| Compound | Space group | Case | Theory | Remark | Result |
|---|---|---|---|---|---|
| SnS | - | 2D form | DFT-r2SCAN | - | directional harmonic mean hole mass ⟨1/mh*⟩⁻¹ 0.903 m0 |
| Na2O | Pn-3m, no. 224 | - | WC | - | directional harmonic mean hole mass ⟨1/mh*⟩⁻¹ 0.851 m0 |
| ordered GaSe0.5S0.5 | - | 2D form, strained -1% along both in-plane axes | DFT-PBE | doubtful | directional harmonic mean hole mass ⟨1/mh*⟩⁻¹ 2.117 m0 |
| WMoO6 | - | sheet | DFT-PBE | - | directional harmonic mean hole mass ⟨1/mh*⟩⁻¹ 1.240 m0 |
| Hf2ZrS6 | P-3m1 | +3% shear strain between [11-20] and [1-100] | optB88-vdW | - | directional harmonic mean hole mass ⟨1/mh*⟩⁻¹ 0.699 m0; E(ε) − E(0) 3.761 meV/atom; shear stress τ 1.823 GPa |
| W2LaLiSe8 | I-4, no. 82 | - | RPBE | - | directional harmonic mean hole mass ⟨1/mh*⟩⁻¹ 1.024 m0 |
| Al3GaSc4N8 | Pm, no. 6 | +2% uniaxial deformation along [100], cell otherwise fixed | DFT-PBEsol | - | directional harmonic mean hole mass ⟨1/mh*⟩⁻¹ 0.315 m0; E(ε) − E(0) 5.346 meV/atom; uniaxial normal stress (compression negative) 8.654 GPa |
| Zn3SSeTe | P3m1, no. 156 | - | PW91 | - | directional harmonic mean hole mass ⟨1/mh*⟩⁻¹ 0.205 m0; isotropic shear modulus μ (Hill approximation) 22.91 GPa; modulus of elasticity (Hill average) 60.41 GPa; elastic modulus C11 91.18 GPa; elastic modulus C12 39.36 GPa |